Calculated properties

## hexagonal IrAl₃ (P6₃/mmc, No. 194), Na3As-type structure, in shear on (0001) along [-12-10], other stresses relaxed
DFT-r2SCAN results
remark: past the first instability in r2SCAN
length of the most stretched Ir–Al bond at 21% shear strain: 3.129 angstrom
length of the most stretched Ir–Al bond at 24.5% shear strain: 3.206 angstrom
length of the most stretched Ir–Al bond at 28% shear strain: 3.285 angstrom
length of the most stretched Ir–Al bond at 31.5% shear strain: 3.372 angstrom
length of the most stretched Ir–Al bond at 35% shear strain: 3.473 angstrom